DFT results

Cl-terminated Si(001)-(2×1) under −3.0% biaxial strain, reaction Sn (second layer) + Si (top layer) → Sn (top layer) + Si (second layer) (direct exchange between the top two layers; the two bonded atoms swap places directly, with no adatom or vacancy to help), 2.22 nm² cell by rev-vdW-DF2//r2SCAN+rVV10 (remark: not checked against measurements) => activation barrier 2.14 eV, reverse barrier 2.25 eV, overall barrier (largest rise from any state to a later one) 2.14 eV
amorphous Si3N4 with 4.3 NH2 and 4.3 NH per nm², reaction N-H* + SiH3(NSi2H6) → N-SiH3* + disilazane, 1.16 nm² cell by ωB97M-V//r2SCAN+rVV10 (remark: r2SCAN+rVV10 missed its lab check on barriers; its edge-sharing tetrahedra may be unusually reactive; one patch of a glass that a learned potential made; the slab has a lower form) => activation barrier (from the adsorbed state) 1.12 eV, transition-state energy (relative to the separated reactants) 0.34 eV
amorphous Al₂O₃ with 7.2×10¹⁴ OH/cm², reaction MoCl5 → MoCl4* + Cl* at a full inhibitor layer of aniline (bound by aniline + OH* → C6H6N* + H2O; 4.5 per nm²), 1.11 nm² cell by HSE06-D3(BJ)//r2SCAN+rVV10 (remark: not checked against measurements; a structure isn't fully relaxed; from a constrained structure, not a true saddle; its electronic state is in doubt; one patch of a glass that a learned potential made; the slab has a lower form) => activation barrier (from the adsorbed state) 3.21 eV
clean (101̄0)-oriented InN surface, reaction SiH4(g) → SiH3* + H* (dissociative adsorption; SiH3 goes to the N atom and H to the In atom) at two bonded surface atoms (bare In and bare N), 1.61 nm² cell by HSE06-D3(BJ)//r2SCAN+rVV10 (remark: r2SCAN+rVV10 missed its lab check on barriers) => activation barrier (from the adsorbed state) 0.15 eV, transition-state energy (relative to the separated reactants) -0.42 eV, reverse barrier 2.38 eV, overall barrier (largest rise from any state to a later one) 0.15 eV